{"formula": "NaNi34Zn23GaGe5", "sg": "Cmmm", "xc": "r2SCAN", "rigidity modulus [GPa]": 50, "tensile modulus [GPa]": 135}
{"formula": "calcium cobalt oxide (Ca2Co3O8)", "sg": "R-3m", "xc": "r²SCAN+U", "rigidity modulus [GPa]": 61, "tensile modulus [GPa]": 159}
{"formula": "RuPd4Al4Sn2", "sg": "P-3m1", "xc": "r2SCAN", "V/N [A^3/atom]": 16.2}
{"formula": "calcium lead sulfide (CaPbS2)", "sg": "P4/mmm", "xc": "r²SCAN+rVV10", "net magnetization [μ_B/atom]": 0.00}
{"formula": "silver tantalum nitride (Ag13Ta12N11)", "sg": "P-6m2", "case": "(0001) facet", "xc": "PET-MAD", "machine learning force field (MLFF) energy of nondissociative H2O adsorption at MLFF-relaxed geometries [eV]": -0.26}
{"formula": "LiMgOF", "sg": "Pnma", "xc": "r2SCAN", "V/N [A^3/atom]": 9.4}
{"formula": "niobium manganese cobalt silicide (NbMnCo3Si)", "sg": "R3m", "case": "(11-20) facet", "xc": "r2SCAN", "surface energy γ [J/m²]": 2.46}
{"formula": "ordered Ba0.5Sr0.5V2N4", "sg": "P-31m", "xc": "derived from HSE06, and from the study of doping limits (r²SCAN, against HSE06's band edges)", "energy difference between the n-type and p-type doping limits [eV]": 2.03}
{"formula": "Cu3Ge4O10(OH)2", "sg": "P-1", "xc": "r²SCAN+U+rVV10", "sliding barrier ΔE_slide [meV/Å²]": 3.66, "interlayer sliding barrier (at the harder gap if there are two) [meV/Å²]": 3.66}
{"formula": "LiPrSi2O6", "sg": "C2/c", "xc": "HSE06", "remark": "4f levels left out", "calculated E_gap [eV]": 6.63}
{"formula": "KCuP2S6", "sg": "I4/mcm", "xc": "r2SCAN", "volumetric mass density [g/cm³]": 2.42, "decomposition energy (negative if stable) [meV/atom]": 58, "cohesive energy [eV/atom]": 3.42}
{"formula": "Ra3SnSi3Se", "sg": "C2/m", "case": "neutral Se vacancy, Se-rich", "xc": "r²SCAN+rVV10", "formation enthalpy [eV]": 4.64}
{"formula": "intermetallic NiCuZn2", "sg": "P4/mmm", "case": "(111) facet, slab: large", "xc": "the study of adsorption in HSE06+D4 (starting from r²SCAN's structures)", "adsorption energy ΔE_H calculated with HSE06+D4 [eV]": -0.47, "E_ads of CH3 (HSE06+D4) [eV]": 0.68, "E_ads(H) − E_ads(CH3) (HSE06+D4) [eV]": -1.15}
{"formula": "LaVO4", "sg": "I41/a", "xc": "r2SCAN", "net magnetization [μ_B/atom]": 0.00}
{"formula": "intermetallic LaNi2Ga", "sg": "Pmma", "xc": "r2SCAN", "net magnetization [μ_B/atom]": 0.00}
{"formula": "intermetallic Li4Co2Al5", "sg": "Cmcm", "xc": "r2SCAN", "ΔE_f [eV/atom]": -0.26}
{"formula": "Cu2CdSnSe2S2", "sg": "C2", "xc": "HSE06 with spin-orbit coupling where it matters, at 300 K", "HSE06 hole DOS mass [m_0]": 1.03}
{"formula": "yttrium lead tin germanide (Y2PbSnGe2)", "sg": "Pmmn", "xc": "r2SCAN", "volumetric mass density [g/cm³]": 7.23, "cohesive energy [eV/atom]": 4.28, "DOS(E_F) [per eV per atom]": 0.452}
{"formula": "Sr8Sn7TeO24", "sg": "P-1", "xc": "r²SCANh", "V/N [A^3/atom]": 13.4}
{"formula": "tungsten ruthenium nitride (W2RuN)", "sg": "P63/mmc", "xc": "r2SCAN", "ΔE_f [eV/atom]": -0.08}
{"formula": "tungsten molybdenum gold silicide (W2MoAu2Si5)", "sg": "Pmmn", "xc": "r2SCAN", "V/N [A^3/atom]": 14.5}
{"formula": "ordered ThTe1.5Se0.5", "sg": "P21/m", "xc": "r²SCAN+rVV10", "volumetric mass density [g/cm³]": 8.62, "decomposition energy (negative if stable) [meV/atom]": -1, "cohesive energy [eV/atom]": 5.44}
{"formula": "Ga4SnO7", "sg": "Pmn21", "xc": "r2SCAN", "ΔE_f [eV/atom]": -1.88}
{"formula": "intermetallic Ti3CuAu2", "sg": "P21/m", "xc": "r2SCAN", "largest local moment [μ_B]": 0.91, "J_s [T]": 0.00, "magnitude of the spin polarization at the Fermi level [%]": 0.00, "magnetic energy difference ΔE = E_other − E_FM (lowest-energy other order) [meV per magnetic atom]": -7}
{"formula": "intermetallic MgPd", "sg": "Pnma", "xc": "LDA", "rigidity modulus [GPa]": 31, "tensile modulus [GPa]": 84}
{"formula": "WC-type ZrS", "xc": "r²SCAN+rVV10", "ΔE_f [eV/atom]": -1.91}
{"formula": "ordered Sr0.25Ca0.75Zr4C3N2", "sg": "R-3m", "case": "(0001) facet, differently terminated", "xc": "r2SCAN", "surface energy γ [J/m²]": 2.76}
{"formula": "ZrCoGaAl4", "sg": "P4/mmm", "case": "(001) surface, slab: large", "xc": "r2SCAN", "r2SCAN-calculated hydrogen adsorption energy ΔE_H [eV]": -0.29, "r2SCAN-calculated nitrogen adsorption energy ΔE_N [eV]": -1.79, "r2SCAN adsorption energy of H relative to that of N [eV]": 1.50}
{"formula": "Ca3CdZnAs2S2", "sg": "P21/m", "xc": "r²SCAN+rVV10", "rigidity modulus [GPa]": 40, "tensile modulus [GPa]": 98}
{"formula": "strontium calcium silicide (SrCaSi)", "sg": "Pnma", "xc": "r²SCAN+rVV10", "net magnetization [μ_B/atom]": 0.00}
{"formula": "ZrTaSi2PS", "sg": "P21/m", "xc": "r2SCAN", "bulk modulus B_0 [GPa]": 137}
{"formula": "ordered Fe3Sn0.5Si0.5", "sg": "P4/mmm", "case": "H interstitial", "xc": "r2SCAN", "remark": "in a cell of 16 atoms", "single-atom hydrogen binding energy in the host [eV]": -0.53, "volume change on inserting one H atom [Å^3]": 2.3}